Computed values

| Formula | Case | Method | Remark | σ_max (total electron-impact ionization) [Å²] | E(σ_max) for electron-impact ionization [eV] |
|---|---|---|---|---|---|
| gaseous B(SiCl3)Cl2 | name: dichloro(trichlorosilyl)borane | binary-encounter-Bethe (BEB) theory on Hartree-Fock orbitals with an ωB97M-V threshold | not checked against measurements | 18.6 | 72 |
| gaseous W(CO)3(NH3) | name: amminetricarbonyltungsten | binary-encounter-Bethe (BEB) theory on Hartree-Fock orbitals with an ωB97M-V threshold | not checked against measurements; Hartree-Fock's electronic state may differ from DFT's | 18.0 | 78 |
| gaseous Fe(PF3)2 | name: bis(trifluorophosphine)iron | binary-encounter-Bethe (BEB) theory on Hartree-Fock orbitals with an ωB97M-V threshold | not checked against measurements; Hartree-Fock's electronic state may differ from DFT's | 13.4 | 110 |
| gaseous Si(nPr)F3 | name: trifluoro(propyl)silane | binary-encounter-Bethe (BEB) theory on Hartree-Fock orbitals with an ωB97M-V threshold | not checked against measurements | 12.2 | 92 |
| gaseous GaMe2F | name: fluorodimethylgallium | binary-encounter-Bethe (BEB) theory on Hartree-Fock orbitals with an ωB97M-V threshold | not checked against measurements | 9.30 | 86 |
| gaseous NiCp(OH) | name: (cyclopentadienyl)(hydroxo)nickel | binary-encounter-Bethe (BEB) theory on Hartree-Fock orbitals with an ωB97M-V threshold | not checked against measurements; its ionization threshold is unsure; Hartree-Fock's electronic state may differ from DFT's | 14.4 | 85 |
| gaseous GaF3(NCMe) | name: (acetonitrile)trifluorogallium | binary-encounter-Bethe (BEB) theory on Hartree-Fock orbitals with an ωB97M-V threshold | not checked against measurements; its ionization threshold is unsure | 10.8 | 105 |
| gaseous SiMeI3 | name: triiodo(methyl)silane | binary-encounter-Bethe (BEB) theory on Hartree-Fock orbitals with an ωB97M-V threshold | not checked against measurements | 20.8 | 57 |